Q: What does PBEsol on HSE06 geometries give for interstitial H (charge -1; 2.6 Å into the amorphous GeO2 from the interface; nearest its centre are H at 0.0 Å, O at 1.0 Å and O at 2.3 Å) in a stack of GeO2 on Ge(001) (remark: atoms' shifts narrowly missed their lab check; one small model of the interface; atoms move off their sites; the H stays a proton, with its electrons on the stack's own atoms)?
A: The initial-state Ge 2p binding-energy shift caused by the defect (one atom 3.2 Å from the defect's centre) is -0.03 eV, the initial-state O 1s binding-energy shift caused by the defect (one atom 3.3 Å from the defect's centre) is -0.16 eV, the initial-state O 1s binding-energy shift caused by the defect (one atom 3.4 Å from the defect's centre) is -0.29 eV, the initial-state Ge 2p binding-energy shift caused by the defect (one atom 3.5 Å from the defect's centre, the 3rd highest in value of 3 sorts there) is -0.16 eV, the initial-state Ge 2p binding-energy shift caused by the defect (one atom 3.5 Å from the defect's centre, the 2nd highest in value of 3 sorts there) is 0.01 eV and the initial-state Ge 2p binding-energy shift caused by the defect (one atom 3.5 Å from the defect's centre, the highest in value of 3 sorts there) is 0.12 eV.